First-principles data

When Sr2LiCuP2 [Pmm2] (1 + 1 superlattice) is calculated with DFT-r2SCAN, the average nearest-neighbor distance around Li (CN = 3) is 2.438 Å.